formula & space group & theory & E$_{f}$ [eV per atom] \\
\hline
Ga$_{4}$P$_{3}$As & Amm2, no. 38 & AM05 & -0.4 \\